r2SCAN+rVV10//rev-vdW-DF2 gives Ru(CO)4 on O/Ru(0001) at an O precoverage of 5.0 atoms/nm² (cell cross-section 1.59 nm^2) (remark: the same calculation in rev-vdW-DF2 missed its lab check on clean surfaces; a ligand is bound by another atom than usual; an adsorbed state may be short-lived; it may split as it lands; the clean surface's cell may differ in width) a change in adsorbate binding energy from the clean surface (positive = weakened, negative = strengthened) of 0.83 eV.